Simulation summary

[r²SCAN] near-interface C_O in an a-HfO2/a-InGaZnO4 stack, d_int = 3.7 Å (in a-InGaZnO4, from interface #2) (remark: one site in one model; one charge is only metastable; the glass itself may hold the carrier; includes a wider rearrangement of the stack; an unsure charge correction; the same calculation in HSE06 missed its lab check): (+6/+4) charge transition level above the VBM of amorphous InGaZnO4 = 1.70 eV
[DFT-LDA] gallium and vanadium co-doped ZrO2, antipolar orthorhombic phase (Pbca), at 3.12% and 3.12% of cation sites, respectively, no applied stress, one SQS realization with cell contents Zr30GaVO64 (remark: not checked against measurements): smallest pseudocubic lattice constant = 4.971 Å, bpc (apc ≤ bpc ≤ cpc) = 5.016 Å, largest pseudocubic lattice parameter = 5.187 Å
[RPBE on r2SCAN geometries] divanadium nitride (V2N) (space group P-31m), K_V (remark: not checked against measurements): K impurity formation energy, referenced to bulk K and bulk V = 7.15 eV
[ωB97X-D3(BJ)] gaseous Cr(CO)5(NH3)⁺, doublet, cation of: amminepentacarbonylchromium: q_Hirshfeld(Cr) = 0.30 e, minimum Hirshfeld fragment charge of one carbonyl ligand = 0.08 e, highest Hirshfeld charge on any carbonyl ligand = 0.10 e, Hirshfeld charge of the ammine ligand = 0.29 e, Hirshfeld spin population on the Cr atom = 0.89, min. Hirshfeld spin on one CO ligand = 0.01
[harmonic transition-state theory on RPBE//rev-vdW-DF2] reaction IrCl(CO)3* → Ir(CO)3* + Cl* on Si-terminated IrSi(011) (axes b < a < c) precovered with 3.8 N(CH3)2 per nm², lateral cell area: 1.57 nm² (remark: it may split as it lands; may be too fast, as any rise to the separated fragments isn't counted; the reactant is unbound in this method, so this means little): log10 k_fwd (s⁻¹) at 200 °C = 11.3, log10 k_fwd (s⁻¹) at 300 °C = 11.4, log10 k_fwd (s⁻¹) at 400 °C = 11.6
[r2SCAN with semicore states] amorphous phase of In-Ga-Zn-O with 1:3:6 cation stoichiometry, O atom (bonded to 4 Zn at 1.92 to 2.01 Å), pristine structure from quench run 5 (remark: such values missed their lab check; a learned potential made the glass): ¹⁷O quadrupolar coupling constant C_Q = 1.14 MHz
[DFT-LDA] Hf0.5Zr0.5O2 in the polar orthorhombic Pca2_1 structure with Gd replacing 12.5% and Si replacing 6.25% of the cations, charge-balanced by vacancies on 3.12% of the O sites, no applied stress, one SQS realization with cell contents Hf13Zr13Gd4Si2O62 (remark: a more distorted form of the stress-free polar phase is lower): direction-averaged clamped-strain static permittivity = 27.0, static dielectric constant along the long a axis at fixed strain = 20.7, κ along b (static, fixed strain) = 25.8, static dielectric constant along the polar c axis at fixed strain = 34.6
[r2SCAN+rVV10] SiO2 on Si0.5Ge0.5(001) coherently strained to Si, Si dangling bond (backed by two Si and one Ge, a model of the Pb1 centre) near the interface, 1.0 Å into the Si0.5Ge0.5 from interface 1, total charge 0, reaction: Si• + H2O → Si-OH + H (remark: one path at one site in one model; the released atom ends up bonded, not free; an end point may not be fully relaxed; the products have a lower arrangement; the end differs between HSE06 and r2SCAN; not checked against measurements): activation energy of the reverse reaction = 0.91 eV, energy of the final state relative to the initial state = 0.83 eV
[DD-PBE0 on r2SCAN+rVV10 geometries] anatase TiO2 co-doped with 1 La and 1 P on Ti sites per 16 formula units, most stable configuration found, fully relaxed cell, P1 symmetry (remark: not checked against measurements): theoretical energy band gap = 3.58 eV
[RPBE//rev-vdW-DF2] surface reaction CH3CH2C_ads → CH3CHC_ads + H_ads on single-crystal Rh(100) (remark: not checked against measurements): reaction energy E_rxn, non-interacting separate adsorbates = 0.20 eV
[LAK on r2SCAN geometries] a-In-Ga-O (cation ratio In:Ga = 2:1), Ga atom (bonded to 4 O; to 5 O without the defect; 2.14 Å from the defect) at an O vacancy (charge +2; the missing O was bonded to 1 In and 2 Ga; nearest metals Ga at 2.1 Å, Ga at 2.2 Å, In at 2.3 Å, Ga at 3.2 Å and In at 3.5 Å) (remark: such values missed their lab check; a learned potential made the glass; the sign means little, as η is near 1): gallium-71 quadrupolar coupling C_Q = -19.9 MHz
[r²SCAN] ruthenium metal (Ru) (space group Fm-3m), uniaxial tension along [111] superimposed on a constant hydrostatic pressure of 8 GPa, other stress components relaxed, stress and strain relative to the hydrostatic state (remark: past the first instability in r2SCAN): strain enthalpy at 5% tensile strain = 61.2 meV/atom, strain enthalpy at 7.5% tensile strain = 130.0 meV/atom, strain enthalpy at 10% tensile strain = 217.2 meV/atom, strain enthalpy at 12.5% tensile strain = 317.6 meV/atom, strain enthalpy at 15% tensile strain = 426.6 meV/atom, strain enthalpy at 17.5% tensile strain = 540.0 meV/atom
[DD-PBE0 on HSE06 geometries] wurtzite GaN (space group P63mc), B on Ga's site next to Ca on Ga's site, charge 0, spin 1/2, about Cs symmetry, nucleus: Ga with 4 N at 1.88 to 1.96 Å, 1.96 Å from the atom with the most spin, mean of 2 alike: nuclear quadrupole coupling constant (NQCC) of gallium-69 = 19.0 MHz, spin density integrated over the atom's Voronoi cell = -0.004 electrons
[r2SCAN+rVV10] hydroxylated wurtzite ZnO(0001), with 5.6 bridging OH per nm², surface O atom (bonded to Zn, and to C of the adsorbate; accepting an H bond from O; 0.6 Å above the adsorbate-free surface's top heavy atom) beside intact adsorbed acetylacetone (enol), coverage 0.92 per nm² (remark: the slab has an unscreened polarization field; at best metastable, as a reacted form is lower; a bond of the surface opens): d(O–Zn) = 1.97 Å, O(surface)-C(adsorbate) bond distance = 1.36 Å, d(H···A) of the H-bond accepted from O = 1.53 Å
[r²SCAN] amorphous In-Ga-Zn oxide (In:Ga:Zn = 3:2:1), Ga atom (bonded to 4 O; 3.68 Å from the defect) at an O vacancy (charge 0; the missing O was bonded to 1 In, 1 Ga and 2 Zn; nearest metals In at 1.7 Å, Zn at 1.9 Å, Zn at 2.2 Å, Ga at 2.6 Å and In at 3.6 Å) (remark: not checked against measurements; a learned potential made the glass; includes a lasting rearrangement of the glass; with the core hole its sign may differ): initial-state Ga 1s core-level shift (CLS) from the mean Ga binding energy in the defect-free film = 0.33 eV, initial-state Ga 1s core-level binding energy shift relative to the same atom in the defect-free structure = -0.12 eV
[r2SCAN+rVV10] wurtzite ZnO with Na on 8.33% of the cation sites and compensating vacancies on 4.17% of the O sites, stress-free, one quasi-random Zn44Na4O46 cell: mean Born effective charge of Zn, ⊥ c = 2.03 e, Z*33(Zn), mean, with axis 3 along c = 2.10 e, mean Born effective charge of Na, ⊥ c = 1.07 e, Z*33(Na), mean, with axis 3 along c = 1.05 e, mean Born effective charge of O, ⊥ c = -2.03 e, Z*33(O), mean, with axis 3 along c = -2.10 e
[binary-encounter-Bethe (BEB) theory on G0W0 levels//ωB97X-D3(BJ)] gaseous Re(O)Me, name: methyloxorhenium (remark: not checked against measurements): total ionization cross section at an incident electron energy of 8 eV = 0.0286 Å², total ionization cross section at an incident electron energy of 10 eV = 0.516 Å², total ionization cross section at an incident electron energy of 12 eV = 1.22 Å², total ionization cross section at an incident electron energy of 15 eV = 2.51 Å², total ionization cross section at an incident electron energy of 20 eV = 5.01 Å², total ionization cross section at an incident electron energy of 30 eV = 8.15 Å²
[rev-vdW-DF2] reaction Si3H8* → SiH3SiH2SiH2* + H* on Ru/Si-terminated CsCl-type RuSi(110) with 2.1 trimethylenemethane (tmm) per nm² preadsorbed, 0.97 nm² cell, tmm: trimethylenemethane (remark: this method missed its lab check on clean surfaces' barriers; the surface itself rearranges; an adsorbate has partly split): ETS − E(separately adsorbed products) = 1.36 eV
[rev-vdW-DF2//r2SCAN+rVV10] In0.25Ga0.75N(0001) surface with hydrogen adatoms, reaction H* + H* → H2(g) (recombinative desorption) at two neighbouring top atoms (Ga-H and Ga-H), H on 3 of every 4 surface atoms, 1.11 nm² slab cell (remark: not checked against measurements; one random arrangement of the alloy): ΔE_rxn (separated products) = 2.03 eV, pre-desorption reaction energy (to adsorbed products) = 1.90 eV, E_des of the gaseous product = 0.12 eV
[PBEsol on HSE06 geometries] 4H-silicon carbide, B_Si–S_C pair, 4H polytype, charge 0, spin 1/2, on the hexagonal site of C and the hexagonal site of Si, about Cs symmetry, nucleus: Si with 4 C at 1.88 to 1.89 Å, 3.1 Å from the atom with the most spin, mean of 2 alike (remark: the cell is far too small for this state; sensitive to the k-mesh): spin density integrated over the atom's Voronoi cell = 0.017 electrons
[HSE] an In vacancy near the interface of pseudomorphic In0.5Ga0.5As on InP(001), 6.7 Å into the InP from interface 1, at a site bonded to 4 P (remark: one site in one model; the defect moves or rebonds away from this site; this method missed its lab check): 115In isotropic hyperfine interaction at the main spin-bearing atom, charge state +2 = 910.9 MHz
[r²SCAN] interstitial F at the coincidence interface of B20 CoSi(001) with TiN(001), interfacial solute density of one atom per 0.77 nm², 4:9 surface cells in coincidence at 0°, TiN side strained by -2.4% and -2.4% (remark: not checked against measurements; an idealized interface, with no sites tried inside the TiN; r2SCAN probably overstates its magnetism; may not be fully relaxed; the host has moments that may be an artifact; the interface was relaxed in a higher electronic state): interstitial-solute segregation energy to the TiN fracture surface from bulk CoSi (negative for favorable segregation) = -7.16 eV
[RPBE//r2SCAN+rVV10] (010) surface of β-Ga2O3, hydroxylated with 5.8 terminal and 5.8 bridging OH groups per nm², following adsorption of 2.9 HF per nm², removal of one surface atom as H2O(g), A = 1.37 nm² per surface cell (remark: not checked against measurements; an upper bound; the starting surface has a lower form): ΔE_removal at the most favorable site found, with any ligands drawn from the surface = 0.28 eV
[r2SCAN+rVV10] amorphous InGaZnO4 with 6.9 OH per nm², band of the bend of OH bonded to Ga (the higher in wavenumber of 2 such; one mode per cell) at the reacting site before the step O-H* + SiMe3(NMe2) → O-SiMe3* + HNMe2, 1.2 nm² cell (remark: such values missed their lab check in r2SCAN+rVV10; one small patch, and a learned potential made the glass): harm. freq. = 987 cm-1, harmonic frequency with H replaced by D = 732 cm-1
[HSE06 ΔSCF on r2SCAN geometries] a-Ga-Zn-O (cation ratio Ga:Zn = 1:5), Zn atom (with a share of the trapped electrons; neighbours O at 2.03, 2.04 and 2.08 Å; nearest metal Ga at 2.48 Å; 2.61 Å from the defect) at interstitial H (charge -1; as a hydroxyl; nearest metals Zn at 2.4 Å, Zn at 2.5 Å, Zn at 2.5 Å, Zn at 2.6 Å and Ga at 2.8 Å) (remark: not checked against measurements; a learned potential made the glass; metals trap two of the electrons, and in HSE06 such forms are almost never as stable as charge +1; includes a lasting rearrangement of the glass; without the cell's charged background, about 0.2 eV higher per unit of positive charge): Zn 2p chemical shift in binding energy, referenced to the average of all Zn sites in the defect-free film = 0.17 eV
[r2SCAN+rVV10//rev-vdW-DF2] SiH3SiH2 on the Co/Si-terminated (100) facet of CoSi after preadsorption of 1.9 Cp rings per nm², lateral cell area: 1.56 nm² (remark: the same calculation in rev-vdW-DF2 missed its lab check on clean surfaces; the slab's lower magnetic state isn't used; the clean surface's cell may differ in width): ΔE_ads relative to the clean surface (positive = weaker adsorption) = 0.00 eV
[HSE] near-interface V_Si at SiO2/4H-SiC(11-20), 4H-SiC region, 2.3 Å from interface no. 1, 4 C in the site's first coordination shell (remark: one site in one model; this method missed its lab check): C-13 Fermi-contact coupling constant of the atom with the highest spin density, charge state -2 = 57.9 MHz
[rev-vdW-DF2 on rescaled r2SCAN+rVV10 geometries] antimony(III) telluride (Sb2Te3) (space group R-3m), cleavage on the (0001) plane, tetradymite structure, both surfaces Te-terminated, split across an interplanar spacing of 2.98 Å (remark: not checked against measurements): relaxed cleavage energy (sum over both faces, 1×1 cell) = 0.318 J/m², unrelaxed work of separation (both surfaces combined) = 0.317 J/m², peak traction for rigid separation, estimated at the r2SCAN+rVV10 peak opening = 1.11 GPa
[r²SCAN] a-In-Zn-O (cation ratio In:Zn = 2:1), Zn atom (bonded to 4 O; 2.64 Å from the defect) at two interstitial H from a split H2 (charge 0; as one H on metal and a hydroxyl; the metals nearest to either H are Zn at 1.6 Å, Zn at 2.4 Å, In at 2.5 Å, Zn at 2.6 Å and In at 2.7 Å) (remark: not checked against measurements; a learned potential made the glass; with the core hole its sign may differ): initial-state Zn 1s core-level shift (CLS) from the mean Zn binding energy in the defect-free film = 0.16 eV, initial-state Zn 1s core-level binding energy shift relative to the same atom in the defect-free structure = 0.00 eV
[harmonic transition-state theory on r2SCAN+rVV10//rev-vdW-DF2] reaction Al(CH3)2Cl* → Al(CH3)Cl* + CH3* on Al-terminated γ-TiAl(110) precovered with 7.3 Br per nm², lateral cell area: 1.37 nm² (remark: the same calculation in rev-vdW-DF2 missed its lab check on clean surfaces' barriers; the layer has a lower arrangement that the search missed; the barrier may be too high, as the path starts above the reactants' lowest state; the surface itself rearranges; may include a further rebuilding of the surface; any barrier to entering the layer is left out; the slab's lower magnetic state isn't used; may be too fast, as any rise to the separated fragments isn't counted): log10 of the reactive sticking coefficient at 300 °C, neglecting site blocking by the layer = -2.5
[r2SCAN ΔSCF on r2SCAN+rVV10 geometries] hydroxylated monoclinic HfO2(001), with 7.6 bridging OH per nm², C atom (bonded to 3 H and N; one of 2 alike) of intact adsorbed HNMe2, coverage 0.95 per nm² (remark: not checked against measurements): C 1s binding energy shift with respect to C bonded to 3 H and N in gas-phase dimethylamine = -0.80 eV, initial-state part of the C 1s shift (relative to C bonded to 3 H and N in gaseous HNMe2) = 0.59 eV, final-state (screening) part of the C 1s shift (relative to C bonded to 3 H and N in gaseous HNMe2) = -1.39 eV
[ωB97M-V/SMD//B3LYP-D4] the second transition state in the aqueous cleavage of the In-N bond of In(NH2)2(NH3)-NHIn(NH2)2(NH3) (a cluster model of InN) by F⁻, 3 further explicit waters, etchant at 1 mol/L, a path on which the metal first binds the new group; at this point: In-N breaks: Wiberg bond index (WBI) for the In-N bond to the departing group = 0.13, intrinsic atomic orbital (IAO) charge on the In center = 1.42 e, intrinsic atomic orbital (IAO) charge of the departing nitrogen = -1.04 e